First-principles data

We ran r²SCAN on anatase-phase TiO₂ (space group I41/amd) with 6.25% of the Ti atoms replaced by Zr (1.8×10²¹ cm⁻³) (periodic neutral impurities, r2SCAN lattice of the undoped host) (remark: not checked against measurements) and found that its mean linear lattice strain if the cell were freed is 0.542 %, its lattice strain along c if the cell were freed is 0.917 %, its lattice strain perpendicular to c if the cell were freed is 0.355 %, its linear lattice strain per dopant density is 2.96 Å³ and its theoretical change in the band gap from the dopants' lattice strain alone is 0.002 eV.